DFT results

HfZrVS$_{6}$ (P312) | PBEsol+SOC | mean density of states in a window of roughly ±0.2 eV centred on E$_{F}$: 0.513 states/eV per atom | largest local magnetic moment (spin contribution): 1.027 μB | max. abs. orbital moment on a single atom: 0.020 μB
Cr$_{2}$VWN$_{4}$ (P3m1) | v2-sregTM (remark: doubtful: the average over energy may be far from the value at the Fermi level itself, and can even change the other way) | mean density of states in a window of roughly ±0.2 eV centred on E$_{F}$: 0.465 states/eV per atom
Cd3PbSe4 (Pm-3m) | PBEsol | mean density of states in a window of roughly ±0.2 eV centred on E$_{F}$: 0.151 states/eV per atom | isotropic shear modulus μ (Hill approximation): 28.58 GPa | Young's modulus (Voigt–Reuss–Hill average): 74.82 GPa | elastic modulus C$_{11}$: 120.2 GPa | elastic modulus C$_{12}$: 37.89 GPa | elastic modulus C$_{44}$: 22.30 GPa
Zr$_{2}$NiGa$_{3}$ (R$\bar{3}$m) | r2SCAN | mean density of states in a window of roughly ±0.2 eV centred on E$_{F}$: 0.800 states/eV per atom